Computed values

DD-PBE0 on HSE06 geometries predicts that a B dopant on a Si site complexed with a C dopant on an O site in alpha-quartz SiO$_{2}$ (charge -1, spin 1, about C1 symmetry, nucleus: O with 1 B at 1.47 Å and 1 Si at 1.57 Å, 2.5 Å from the atom with the most spin) has an isotropic ¹⁷O hyperfine constant A$_{iso}$ of -10.2 MHz, an anisotropic part b of the ¹⁷O hyperfine interaction (A∥ = a$_{iso}$ + 2b) of -1.91 MHz, a C$_{Q}$(¹⁷O) of -6.06 MHz and a Voronoi spin population of the atom of 0.026 electrons.

DFT-HSE06 gives an Y dopant on a Hf site complexed with a vacancy on the O sublattice in baddeleyite-type HfO$_{2}$ (charge 0, spin 1/2, on the O site with 3 Hf at a mean 2.08 Å, about C1 symmetry, nucleus: O with 3 Hf at 2.04 to 2.18 Å, 3.73 Å from the atom with the most spin) an isotropic ¹⁷O hyperfine constant A$_{iso}$ of -8.77 MHz, an anisotropic part b of the ¹⁷O hyperfine interaction (A∥ = a$_{iso}$ + 2b) of -1.58 MHz, a C$_{Q}$(¹⁷O) of 1.20 MHz, an asymmetry parameter η of 0.70, a Voronoi spin population of the atom of 0.037 electrons and a site-projected net spin of s character (PAW sphere) of 0.001 electrons.